DFT results

compound & space group & functional & remark & result & expt. \\
\hline
VCuAl & P63/mmc & DFT (r2SCAN) & - & highest magnetic moment on any atom 2.04 μ_B; magnetization 0.00 T; magnitude of the spin polarisation P at the Fermi energy 0.0 %; ferromagnetic stabilization energy relative to the lowest competing magnetic order -157 meV per magnetic atom & - \\
MgNiTiO4 & Imma & r2SCAN+U & - & highest magnetic moment on any atom 1.67 μ_B; magnetization 0.00 T; ferromagnetic stabilization energy relative to the lowest competing magnetic order -97 meV per magnetic atom & - \\
CoCl$_2$ (cobaltous chloride) & P2$_1$/c, #14 & DFT (PBE) & - & highest magnetic moment on any atom 2.44 μ_B; magnetization 0.00 T; ferromagnetic stabilization energy relative to the lowest competing magnetic order -39 meV per magnetic atom & CoCl2 (R-3m): ordered moment 3.15 μB (for Co, 4.2 K) \\
NaMnCrTe$_2$ & P$\bar{4}$m2, #115 & DFT (r2SCAN) & - & highest magnetic moment on any atom 4.20 μ_B; magnetization 0.00 T; ferromagnetic stabilization energy relative to the lowest competing magnetic order -401 meV per magnetic atom & - \\
Fe4Co5Ge3 & P3m1 & DFT (r2SCAN) & - & highest magnetic moment on any atom 3.05 μ_B; magnetization 1.44 T; magnitude of the spin polarisation P at the Fermi energy 86 %; ferromagnetic stabilization energy relative to the lowest competing magnetic order 55 meV per magnetic atom & - \\
MgNi$_2$Cl$_6$ & C2/m, #12 & r2SCAN+U & the magnetic order is undecided & highest magnetic moment on any atom 1.68 μ_B; magnetization 0.00 T; ferromagnetic stabilization energy relative to the lowest competing magnetic order 0.0 meV per magnetic atom & - \\
(NH4)2KMoF6 & Fm-3m & DFT (r2SCAN) & the magnetic order is undecided & highest magnetic moment on any atom 1.67 μ_B; magnetization 0.19 T; ferromagnetic stabilization energy relative to the lowest competing magnetic order 0.0 meV per magnetic atom & - \\
Cs2CuFeF6 & Fm-3m & r2SCAN+U & - & highest magnetic moment on any atom 4.03 μ_B; magnetization 0.00 T; ferromagnetic stabilization energy relative to the lowest competing magnetic order -8.9 meV per magnetic atom & - \\